Calculated properties

## Na2Ni3O5 (P-1, No. 2)
r2SCAN+U results
calculated energy gap E_g of the lithium-filled host: 0.57 eV

## V3O7 (C2/c, No. 15)
r2SCAN+U results
calculated energy gap E_g of the lithium-filled host: 0.00 eV